Calculated properties

formula; symmetry; expt.; theory; result
Cr5RbTe2Se6; C2/m, monoclinic; -; r²SCAN fit to orders; "spin-wave bandwidth from exchange constants fitted to magnetic orderings 84 meV; Curie–Weiss temperature ΘCW from exchange parameters fitted to magnetic orderings 292 K; spin-wave stiffness D from energy mapping 101 meV Å²"
He2CoFeF6; P2/m, monoclinic; -; r²SCAN+U fit to orders; "spin-wave bandwidth from exchange constants fitted to magnetic orderings 106 meV; Curie–Weiss temperature ΘCW from exchange parameters fitted to magnetic orderings -819 K; spin-wave velocity vsw from exchange constants fitted to different magnetic orders 30.2 km s⁻¹; mean-field Néel temperature T_N from energy mapping 784 K"
InMnCl3; Pm-3m, cubic; -; r²SCAN+U fit to orders; "spin-wave bandwidth from exchange constants fitted to magnetic orderings 16 meV; Curie–Weiss temperature ΘCW from exchange parameters fitted to magnetic orderings -189 K; spin-wave velocity vsw from exchange constants fitted to different magnetic orders 6.9 km s⁻¹; mean-field Néel temperature T_N from energy mapping 153 K"
V3O5F; Pm, monoclinic; -; r²SCAN+U+rVV10 fit to orders; "spin-wave bandwidth from exchange constants fitted to magnetic orderings 220 meV; Curie–Weiss temperature ΘCW from exchange parameters fitted to magnetic orderings 202 K; spin-wave stiffness D from energy mapping 160 meV Å²"
Cr5KTe6Se2; C2/m, monoclinic; -; r²SCAN fit to orders; "spin-wave bandwidth from exchange constants fitted to magnetic orderings 106 meV; Curie–Weiss temperature ΘCW from exchange parameters fitted to magnetic orderings 388 K; spin-wave stiffness D from energy mapping 140 meV Å²"
Fe2OF4; I4/mmm, tetragonal; -; r²SCAN+U fit to orders; "spin-wave bandwidth from exchange constants fitted to magnetic orderings 114 meV; Curie–Weiss temperature ΘCW from exchange parameters fitted to magnetic orderings -1209 K; spin-wave velocity vsw from exchange constants fitted to different magnetic orders 40.1 km s⁻¹"
La2NiO4; Cmce; La2NiO4 (phase not stated): Curie-Weiss temperature -500 K (approximate, from high-temperature Curie-Weiss region above 200 K); r²SCAN+U fit to orders; "spin-wave bandwidth from exchange constants fitted to magnetic orderings 114 meV; Curie–Weiss temperature ΘCW from exchange parameters fitted to magnetic orderings -507 K; spin-wave velocity vsw from exchange constants fitted to different magnetic orders 48.2 km s⁻¹; mean-field Néel temperature T_N from energy mapping 447 K"
Mn3Pd2F10; Pnnm; -; r²SCAN+U fit to orders; "spin-wave bandwidth from exchange constants fitted to magnetic orderings 100 meV; Curie–Weiss temperature ΘCW from exchange parameters fitted to magnetic orderings -229 K; spin-wave velocity vsw from exchange constants fitted to different magnetic orders 4.4 km s⁻¹; mean-field Néel temperature T_N from energy mapping 329 K"
CoNi2K2F9; Cmmm, orthorhombic; -; r²SCAN+U fit to orders; "spin-wave bandwidth from exchange constants fitted to magnetic orderings 92 meV; Curie–Weiss temperature ΘCW from exchange parameters fitted to magnetic orderings -484 K; spin-wave velocity vsw from exchange constants fitted to different magnetic orders 29.7 km s⁻¹; mean-field Néel temperature T_N from energy mapping 458 K"
CaMnO3; Pnma; -; r²SCAN+U fit to orders; "spin-wave bandwidth from exchange constants fitted to magnetic orderings 16 meV; Curie–Weiss temperature ΘCW from exchange parameters fitted to magnetic orderings -94 K; spin-wave velocity vsw from exchange constants fitted to different magnetic orders 5.7 km s⁻¹; mean-field Néel temperature T_N from energy mapping 72 K"
CoCrF6; P21/c; -; r²SCAN+U fit to orders; "spin-wave bandwidth from exchange constants fitted to magnetic orderings 55 meV; Curie–Weiss temperature ΘCW from exchange parameters fitted to magnetic orderings -345 K; spin-wave velocity vsw from exchange constants fitted to different magnetic orders 10.4 km s⁻¹; mean-field Néel temperature T_N from energy mapping 371 K"
Cr4ZnCdSe8; F-43m, cubic; -; r²SCAN fit to orders; "spin-wave bandwidth from exchange constants fitted to magnetic orderings 67 meV; Curie–Weiss temperature ΘCW from exchange parameters fitted to magnetic orderings 247 K; spin-wave stiffness D from energy mapping 40 meV Å²"
NiMnO2; R-3m; -; r²SCAN+U fit to orders; "spin-wave bandwidth from exchange constants fitted to magnetic orderings 93 meV; Curie–Weiss temperature ΘCW from exchange parameters fitted to magnetic orderings -359 K; spin-wave velocity vsw from exchange constants fitted to different magnetic orders 19.0 km s⁻¹; mean-field Néel temperature T_N from energy mapping 381 K"
K2NiF4-type potassium tetrafluorocobaltate(II); I4/mmm, tetragonal; -; r²SCAN+U fit to orders; "spin-wave bandwidth from exchange constants fitted to magnetic orderings 24 meV; Curie–Weiss temperature ΘCW from exchange parameters fitted to magnetic orderings -143 K; spin-wave velocity vsw from exchange constants fitted to different magnetic orders 10.4 km s⁻¹; mean-field Néel temperature T_N from energy mapping 138 K"
CsCoF4; P4/mmm; -; r²SCAN+U fit to orders; "spin-wave bandwidth from exchange constants fitted to magnetic orderings 62 meV; Curie–Weiss temperature ΘCW from exchange parameters fitted to magnetic orderings -508 K; spin-wave velocity vsw from exchange constants fitted to different magnetic orders 25.8 km s⁻¹; mean-field Néel temperature T_N from energy mapping 481 K"
sodium manganese trichloride; R-3, rhombohedral; Curie-Weiss temperature 1 K (trigonal); r²SCAN+U fit to orders; "spin-wave bandwidth from exchange constants fitted to magnetic orderings 3 meV; Curie–Weiss temperature ΘCW from exchange parameters fitted to magnetic orderings 14 K; spin-wave velocity vsw from exchange constants fitted to different magnetic orders 0.2 km s⁻¹; mean-field Néel temperature T_N from energy mapping 16 K"
manganese dibromide; I-42d, tetragonal; MnBr2 (phase not stated): Curie-Weiss temperature -2 K (70 to 180 K); r²SCAN+U+rVV10 fit to orders; "spin-wave bandwidth from exchange constants fitted to magnetic orderings 17 meV; Curie–Weiss temperature ΘCW from exchange parameters fitted to magnetic orderings -162 K; spin-wave velocity vsw from exchange constants fitted to different magnetic orders 7.2 km s⁻¹"
MnCoF6; R-3, rhombohedral; -; r²SCAN+U fit to orders; "spin-wave bandwidth from exchange constants fitted to magnetic orderings 10 meV; Curie–Weiss temperature ΘCW from exchange parameters fitted to magnetic orderings 31 K; spin-wave stiffness D from energy mapping 14 meV Å²"
VO2(M1); P21/c; Curie-Weiss temperature -720 K; r²SCAN+U fit to orders; "spin-wave bandwidth from exchange constants fitted to magnetic orderings 106 meV; Curie–Weiss temperature ΘCW from exchange parameters fitted to magnetic orderings 109 K; spin-wave stiffness D from energy mapping 102 meV Å²"
CrAt3; R-3, rhombohedral; -; r²SCAN+rVV10 fit to orders; "spin-wave bandwidth from exchange constants fitted to magnetic orderings 45 meV; Curie–Weiss temperature ΘCW from exchange parameters fitted to magnetic orderings 169 K; spin-wave stiffness D from energy mapping 148 meV Å²"
Cr5RbSe8; C2/m, monoclinic; -; r²SCAN fit to orders; "spin-wave bandwidth from exchange constants fitted to magnetic orderings 79 meV; Curie–Weiss temperature ΘCW from exchange parameters fitted to magnetic orderings 258 K; spin-wave stiffness D from energy mapping 76 meV Å²"
TcMnO3; R3c, rhombohedral; -; r²SCAN+U+rVV10 fit to orders; "spin-wave bandwidth from exchange constants fitted to magnetic orderings 145 meV; Curie–Weiss temperature ΘCW from exchange parameters fitted to magnetic orderings -725 K; spin-wave velocity vsw from exchange constants fitted to different magnetic orders 11.5 km s⁻¹"
Mn3F8; P-1; -; r²SCAN+U fit to orders; "spin-wave bandwidth from exchange constants fitted to magnetic orderings 48 meV; Curie–Weiss temperature ΘCW from exchange parameters fitted to magnetic orderings 160 K; spin-wave stiffness D from energy mapping 23 meV Å²"
caesium chromium tribromide; Cmcm, orthorhombic; -; r²SCAN+rVV10 fit to orders; "spin-wave bandwidth from exchange constants fitted to magnetic orderings 34 meV; Curie–Weiss temperature ΘCW from exchange parameters fitted to magnetic orderings -231 K; spin-wave velocity vsw from exchange constants fitted to different magnetic orders 14.9 km s⁻¹"